compound; symmetry; theory; calculated band gap [eV]
YAlCO; P63mc, No. 186; HSE06; 2.23